compound; case; method; remark; result
Pca2₁ ZrO2 with 12.5% Nb on cation sites and 6.25% N on anion sites; zero pressure, one Zr28Nb4O60N4 SQS; DFT-HSE06; not checked against measurements; calculated VBM–CBM gap (counting any defect levels) 4.01 eV
the gas-phase reaction Al(CH3CH(CH3)O)(CH3)2 → AlH(CH3)2 + CH3C(CH3)O; -; transition-state theory on r²SCAN-D4//PBE0-D3(BJ) with Lindemann falloff; "the same calculation in ωB97M-V missed its lab check on main-group rates; the saddle lies below the separated products"; lg(k/s⁻¹) at 300 °C in 100 Pa of N2 1.6
aqueous equilibrium [Ag(CN)(H2O)2] + CN⁻ ⇌ [Ag(CN)2]⁻ + 2 H2O; ligand, in any protonation state: cyanide; DLPNO-CCSD(T)/CBS//B3LYP-D4 plus ωB97M-V/SMD solvation with no outer waters; "the same calculation in ωB97M-V/SMD missed its lab check; the method's mean absolute error on like measurements is 9.5 log units"; log K for binding at 25 °C 17.8
the gas-phase dissociation MoSCl → MoCl + S; -; r²SCAN-D4//ωB97X-D3(BJ); not checked against measurements; BDE(0 K) 4.52 eV